{"compound": "monoclinic PtPdGe₂S₈", "space_group": "C2/m, monoclinic", "method": "r²SCAN+D3(BJ)", "energy of mixing from PdGeS4 and PtGeS4 in the P2/m structure [meV/atom]": -0.081}